1. ordered Mg0.2Cd0.8Se0.4Te0.6(11-20) surface (R3m, #160), film thickness 8.9 Å: HSE γ_surf 0.25 J m-2